Computed values

Within r2SCAN on HSE06 geometries, the V_{O}-La_{Zr} associate in monoclinic zirconium oxide (charge +2, spin 1/2, on the O site with 3 Zr at a mean 2.09 Å, about C1 symmetry, nucleus: O with 2 Zr at 1.98 to 2.19 Å and 1 La at 2.40 Å, 2.43 Å from the atom with the most spin) is found to have a quadrupole coupling eQVzz/h of ¹⁷O of -3.57 MHz and a net spin on the atom (in its Voronoi cell) of 0.215 electrons.
The Hf_{Al}-Hf_{Al} associate in alpha-aluminium oxide (charge +1, spin 1/2, about D3 symmetry, nucleus: O with 3 Al at 1.85 to 2.00 Å and 1 Hf at 2.01 Å, 2.01 Å from the atom with the most spin, mean of 6 alike) was studied in DD-PBE0 on HSE06 geometries (remark: the sign means little, as η is near 1), where its quadrupole coupling eQVzz/h of ¹⁷O equals 2.36 MHz.
Within DD-PBE0 on HSE06 geometries, the Ti_{Hf}-F_{O} associate in ferroelectric orthorhombic hafnium dioxide (charge -1, spin 1, on the O site with 3 Hf at a mean 2.10 Å, about C1 symmetry, nucleus: O with 3 Hf at 2.10 to 2.16 Å and 1 Ti at 2.19 Å, 2.19 Å from the atom with the most spin) (remark: the electron may be partly the host's own; the sign means little, as η is near 1) is found to have a quadrupole coupling eQVzz/h of ¹⁷O of -1.12 MHz.